Calculated properties

a-HfO2 slab with 6.7 surface OH per nm², reaction O-H* + Si(nPr)Cl3 → O-Si(nPr)Cl2* + HCl (Si(nPr)Cl3 = trichloro(propyl)silane), 1.19 nm² cell, gas at 10 Pa | transition-state theory on r2SCAN+rVV10 (remark: this method missed its lab check on sticking probabilities; a higher saddle may lie on the way; includes a rearrangement of the surface; one patch of a glass that a learned potential made; other bonds change too; the saddle may be that of another motion) | base-10 logarithm of the per-site net rate in s⁻¹ at 150 °C, assuming no competing reactions: 3.4 | base-10 logarithm of the per-site net rate in s⁻¹ at 250 °C, assuming no competing reactions: 2.5 | base-10 logarithm of the per-site net rate in s⁻¹ at 350 °C, assuming no competing reactions: 1.8 | base-10 logarithm of the per-site net rate in s⁻¹ at 450 °C, assuming no competing reactions: 1.4